Calculated properties

Within r2SCAN+U+rVV10, AsCl₆MnRb (P312, trigonal) is found to have an average spin moment per Mn atom including induced moments of 5 Bohr magnetons.